Simulation summary

We ran r²SCAN+rVV10 with HSE06 band edges on P6<sub>3</sub>/mmc Nb<sub>2</sub>GaC(0001) deposited on R-3m NaErS<sub>2</sub>(10-14) (remark: this method failed a lab check: a barrier's change between two metals on one substrate; 4f levels left out) and found that its Φ<sub>Bn</sub> is 0.295 eV and its Φ<sub>Bp</sub> is 2.84 eV.
When the P4<sub>2</sub>/mnm ZnSb<sub>2</sub>O<sub>6</sub>(101)/P4<sub>2</sub>/mnm TiO<sub>2</sub>(101) heterojunction, coincidence cell 2 is calculated with r²SCAN+rVV10 with HSE06 band edges, the valence band offset (ZnSb<sub>2</sub>O<sub>6</sub> relative to TiO<sub>2</sub>) is -0.288 eV and the conduction band offset (ZnSb<sub>2</sub>O<sub>6</sub> relative to TiO<sub>2</sub>) is -0.851 eV.